Calculated properties

protolysis reaction Ga(CH3)3(g) + (CH3)3CNH2(g) → Ga((CH3)3CNH)(CH3)2(g) + CH4(g) by PBE0-D3(BJ)//ωB97X-D3(BJ) (remark: the same calculation in ωB97M-V missed its lab check on activation energies) -> enthalpy of the singlet transition state relative to the separated reactants at 298 K 49.3 kJ/mol
gas-phase conversion of SiHCl2NH2 to SiHCl(NH2)2 via protonolysis by NH3 with release of HCl by ωB97M-V//ωB97X-D3(BJ) (remark: this method missed its lab check on activation energies; the saddle lies below the separated products) -> enthalpy of the singlet transition state relative to the separated reactants at 298 K 17.7 kJ/mol
the gas-phase ligand exchange GaF3 + SiH(CH3)3 → GaHF2 + SiF(CH3)3 by r2SCAN-D4//ωB97X-D3(BJ) (remark: not checked against measurements) -> enthalpy of the singlet transition state relative to the separated reactants at 298 K -30.3 kJ/mol
gas-phase abstraction pathway from Nb(CH3O)5 + CH3 to Nb(CH3O)4(HCHO) + CH4 by r2SCAN-D4//ωB97X-D3(BJ) (remark: the same calculation in ωB97M-V missed its lab check on activation energies) -> ΔH‡(298 K) relative to separated reactants on the doublet surface 22.5 kJ/mol
the gas-phase protolysis W(CH3)5(NH2) + NH3 → W(CH3)4(NH2)2 + CH4 by r2SCAN-D4//ωB97X-D3(BJ) (remark: the same calculation in ωB97M-V missed its lab check on activation energies) -> enthalpy of the singlet transition state relative to the separated reactants at 298 K 44.7 kJ/mol
gas-phase ligand-exchange reaction SiCl2(CH2CH3)2 + Zn(C2H5)2 → SiCl(CH2CH3)3 + Zn(C2H5)Cl by ωB97M-V//ωB97X-D3(BJ) (remark: not checked against measurements) -> enthalpy of the singlet transition state relative to the separated reactants at 298 K 110.4 kJ/mol
Mo(N(CH3)2)4 + CH3 → Mo(CH3NCH2)(N(CH3)2)3 + CH4 in the gas phase by ωB97M-V//ωB97X-D3(BJ) (remark: this method missed its lab check on activation energies) -> ΔH‡(298 K) relative to separated reactants on the doublet surface 3.6 kJ/mol
the gas-phase abstraction WH2Cp2 + O → WHCp2 + OH by PBE0-D3(BJ)//ωB97X-D3(BJ) (remark: the same calculation in ωB97M-V missed its lab check on activation energies; the saddle lies below the separated products; strong spin-orbit coupling is left out) -> activation enthalpy at 298 K relative to the separated reactants on the triplet surface -168.1 kJ/mol
gas-phase protonolysis Nb(N(CH3)2)5 + CH3OH → Nb(N(CH3)2)4(CH3O) + HN(CH3)2 by PW6B95-D3(BJ)//ωB97X-D3(BJ) (remark: the same calculation in ωB97M-V missed its lab check on activation energies) -> enthalpy of the singlet transition state relative to the separated reactants at 298 K -11.1 kJ/mol
gas-phase ligand-exchange reaction RhF6 + TiCl4 → RhClF5 + TiCl3F by PBE0-D3(BJ)//ωB97X-D3(BJ) (remark: not checked against measurements) -> ΔH‡(298 K) from separated reactants on the quartet surface -42.6 kJ/mol
the gas-phase abstraction Nb(CH3)3Cl2 + CH3 → Nb(CH2)(CH3)2Cl2 + CH4 by ωB97M-V//ωB97X-D3(BJ) (remark: this method missed its lab check on activation energies) -> ΔH‡(298 K) relative to separated reactants on the doublet surface 35.2 kJ/mol
gas-phase abstraction Rh(EtCp)(cod) + H → Rh(cyclo[C(CH2CH2)CHCHCHCH])(cod) + H2, cod: 1,5-cyclooctadiene by r2SCAN-D4//ωB97X-D3(BJ) (remark: the same calculation in ωB97M-V missed its lab check on activation energies) -> ΔH‡(298 K) relative to separated reactants on the doublet surface 7.5 kJ/mol
the gas-phase protolysis SiBr3OH + H2O → SiBr2(OH)2 + HBr by PBE0-D3(BJ)//ωB97X-D3(BJ) (remark: the same calculation in ωB97M-V missed its lab check on activation energies; part of the path wasn't followed, so the barrier may be higher) -> enthalpy of the singlet transition state relative to the separated reactants at 298 K 50.2 kJ/mol
homogeneous gas reaction Ga(C2H5)3 + O → Ga(CH3CH)(C2H5)2 + OH (abstraction by O) by ωB97M-V//ωB97X-D3(BJ) (remark: this method missed its lab check on activation energies; the saddle lies below the separated products) -> activation enthalpy at 298 K relative to the separated reactants on the triplet surface -93.6 kJ/mol
the gas-phase ligand exchange AlH(CH3)Cl + SiH4 → AlH2Cl + SiH3CH3 by PBE0-D3(BJ)//ωB97X-D3(BJ) (remark: not checked against measurements) -> enthalpy of the singlet transition state relative to the separated reactants at 298 K 84.6 kJ/mol
gas-phase conversion of WO2Cl2 to WO2(PH2)Cl via protonolysis by PH3 with release of HCl by ωB97M-V//ωB97X-D3(BJ) (remark: this method missed its lab check on activation energies) -> enthalpy of the singlet transition state relative to the separated reactants at 298 K 121.7 kJ/mol
gas-phase oxidative addition of H2S to W(CO)5 to form WH(SH)(CO)5 by r2SCAN-D4//ωB97X-D3(BJ) (remark: the same calculation in ωB97M-V missed its lab check on activation energies) -> enthalpy of the singlet transition state relative to the separated reactants at 298 K -23.9 kJ/mol
the gas-phase protolysis SiHCl3 + CH3SH → SiHCl2SCH3 + HCl by r2SCAN-D4//ωB97X-D3(BJ) (remark: the same calculation in ωB97M-V missed its lab check on activation energies) -> enthalpy of the singlet transition state relative to the separated reactants at 298 K 93.5 kJ/mol
gas-phase silylation Ni(Me-amd)2 + Si2H6 → Ni(Me-amd)(SiH3) + SiH3N(C(CH3)(NCH3))(CH3), Me-amd: N,N'-dimethylacetamidinate by ωB97M-V//ωB97X-D3(BJ) (remark: not checked against measurements; the saddle lies below the separated products; a far lower saddle may exist) -> activation enthalpy at 298 K relative to the separated reactants on the triplet surface 49.9 kJ/mol
gas-phase oxidative addition of SiH2Cl2 to RhH(PF3)3 to form RhH(SiH2Cl)Cl(PF3)3 by PBE0-D3(BJ)//ωB97X-D3(BJ) (remark: the same calculation in ωB97M-V missed its lab check on activation energies) -> enthalpy of the singlet transition state relative to the separated reactants at 298 K 19.9 kJ/mol
the gas-phase oxidative addition Rh(C2H4)Cp + SiHCl3 → RhH(SiCl3)(C2H4)Cp by ωB97M-V//ωB97X-D3(BJ) (remark: this method missed its lab check on activation energies) -> enthalpy of the singlet transition state relative to the separated reactants at 298 K -23.7 kJ/mol
gas-phase oxygen atom transfer (OAT) reaction of NiCl2 with N2O forming NiOCl2 and N2 by CCSD(T)//ωB97X-D3(BJ) (remark: the same calculation in ωB97M-V missed its lab check on activation energies; a far lower saddle may exist; its basis overbinds saddles with such heavy atoms, so the barrier is probably too low) -> activation enthalpy at 298 K (from separated reactants, quintet path) 272.4 kJ/mol
vapor-phase exchange reaction of Ga(C2H5)3 with SiH3N(CH3)2 yielding Ga(N(CH3)2)(C2H5)2 and SiH3CH2CH3 by r2SCAN-D4//ωB97X-D3(BJ) (remark: not checked against measurements) -> enthalpy of the singlet transition state relative to the separated reactants at 298 K 43.2 kJ/mol
gas-phase addition pathway from MoO2Cl2 + GeH4 to Mo(GeH3O)(OH)Cl2 by r2SCAN-D4//ωB97X-D3(BJ) (remark: not checked against measurements) -> enthalpy of the singlet transition state relative to the separated reactants at 298 K 149.9 kJ/mol
gas-phase ligand-exchange reaction SiF2(CH2CH3)2 + Zn(C2H5)2 → SiF(CH2CH3)3 + Zn(C2H5)F by PBE0-D3(BJ)//ωB97X-D3(BJ) (remark: not checked against measurements) -> enthalpy of the singlet transition state relative to the separated reactants at 298 K 105.9 kJ/mol
gas-phase conversion of Ti(NH2)2Br2 to Ti(NH2)3Br via protonolysis by NH3 with release of HBr by ωB97M-V//ωB97X-D3(BJ) (remark: this method missed its lab check on activation energies; the saddle lies below the separated products) -> enthalpy of the singlet transition state relative to the separated reactants at 298 K 50.4 kJ/mol
the gas-phase protolysis Si(NH2)(OCH3)3 + NH3 → Si(NH2)2(OCH3)2 + CH3OH by PW6B95-D3(BJ)//ωB97X-D3(BJ) (remark: the same calculation in ωB97M-V missed its lab check on activation energies) -> enthalpy of the singlet transition state relative to the separated reactants at 298 K 102.8 kJ/mol
gas-phase conversion of WF6 to W(PH2)F5 via protonolysis by PH3 with release of HF by ωB97M-V//ωB97X-D3(BJ) (remark: this method missed its lab check on activation energies) -> enthalpy of the singlet transition state relative to the separated reactants at 298 K 170.3 kJ/mol
gas-phase conversion of WO(OH)F3 to WO(OH)2F2 via protonolysis by H2O with release of HF by PBE0-D3(BJ)//ωB97X-D3(BJ) (remark: the same calculation in ωB97M-V missed its lab check on activation energies; the saddle lies below the separated products) -> enthalpy of the singlet transition state relative to the separated reactants at 298 K -0.2 kJ/mol
gas-phase oxygen atom transfer (OAT) reaction of Ru(CH2CHCHCH2)(CO)2 with N2O forming RuO(CH2CHCHCH2)(CO)2 and N2 by PBE0-D3(BJ)//ωB97X-D3(BJ) (remark: the same calculation in ωB97M-V missed its lab check on activation energies; a far lower saddle may exist) -> enthalpy of the singlet transition state relative to the separated reactants at 298 K 130.4 kJ/mol
gas-phase protolysis Ni(CH2CHCH2)Cp + CH3CH2OH → Ni(CH3CH2O)Cp + CH3CHCH2 by r2SCAN-D4//ωB97X-D3(BJ) (remark: the same calculation in ωB97M-V missed its lab check on activation energies; spin-contaminated) -> enthalpy of the singlet transition state relative to the separated reactants at 298 K 55.7 kJ/mol
gas-phase conversion of TaBr5 to Ta(OOH)Br4 via protonolysis by H2O2 with release of HBr by r2SCAN-D4//ωB97X-D3(BJ) (remark: the same calculation in ωB97M-V missed its lab check on activation energies) -> enthalpy of the singlet transition state relative to the separated reactants at 298 K -3.0 kJ/mol